Calculated properties

Compound  Symmetry  Case  Theory  Result
Sc3AsSe3  Pm-3m  temperature: 300  DFT (r2SCAN)  share of the heat-carrying phonons' scattering that is by four-phonon collisions at 300 K by the Boltzmann equation in r2SCAN 12.1 %; free path beyond which half of the heat is carried at 300 K by the Boltzmann equation in r2SCAN 26.1 nm
Mg<sub>2</sub>O<sub>6</sub>SbTl  P-1, #2  -  HSE06, with r²SCAN's spin-orbit correction  calculated band gap in the photodiode 2.83 eV
AlB2-type CaSi<sub>2</sub>(10-11) surface  -  -  DFT (r2SCAN)  surface energy 0.5 J/m²
copper gallium oxide CuGaO<sub>2</sub>  R-3m, #166  temperature: 300, mass of: Ga, mass: 50.9  Boltzmann equation in PET-MAD, on a structure that the potential relaxed and DFT didn't, with Ga's mass set to 50.9  share of the lattice thermal conductivity that is tunnelling between modes at 300 K by the Boltzmann equation in a learned potential, with one element's mass changed 0.62 %; share of the heat-carrying phonons' scattering that is by four-phonon collisions at 300 K by the Boltzmann equation in a learned potential, with one element's mass changed 12.9 %; free path beyond which half of the heat is carried at 300 K by the Boltzmann equation in a learned potential, with one element's mass changed 82.1 nm; lattice thermal conductivity along a at 300 K by the Boltzmann equation in a learned potential, with one element's mass changed 20.81 W/(m K); lattice thermal conductivity along b at 300 K by the Boltzmann equation in a learned potential, with one element's mass changed 20.81 W/(m K); lattice thermal conductivity along c at 300 K by the Boltzmann equation in a learned potential, with one element's mass changed 46.39 W/(m K)
LaSSe(100) surface  P2<sub>1</sub>/c, #14  -  DFT (r2SCAN)  surface energy 0.6 J/m²
Bi<sub>2</sub>I<sub>2</sub>RuSb<sub>2</sub>  Cm, #8  -  r²SCAN with spin-orbit coupling  overall share of the conduction edge's spins on one axis in r2SCAN 65 %; valley splitting of the valence edge in r2SCAN 99 meV
BBeHf<sub>3</sub>N<sub>2</sub>  R3m, #160  -  DFT (r2SCAN)  energy of formation -1.4 eV per atom
titanium ruthenium oxide Ti<sub>3</sub>Ru<sub>2</sub>O<sub>11</sub>  C2/c, #15  -  DFT (r2SCAN)  shear modulus 105 GPa; Young's modulus 266 GPa
Mn<sub>3</sub>Fe intermetallic  Pm-3n, #223  double counting: fixed, bands: r2scan, kelvin: 600  r²SCAN+DMFT at 600 K with a fixed double counting  resistivity's change with a tenth of the assumed scattering rate 3 %; paramagnet's power factor at 600 K by DMFT 0.3 μW/(cm K²); paramagnet's electronic thermal conductivity at 600 K by DMFT 13.9 W/(m K)
orthorhombic Pd2I3Br  No. 20  -  DFT (r2SCAN)  volume 33 Å³ per atom
AgGaSTe  Cc, #9  -  DFT (r2SCAN)  bulk modulus 55 GPa
As<sub>3</sub>B<sub>21</sub>BeSi<sub>3</sub>  P1, #1  -  r²SCAN+rVV10  density 3.22 g/cm³; energy above competing phases 61 meV/atom; cohesive energy 5.82 eV/atom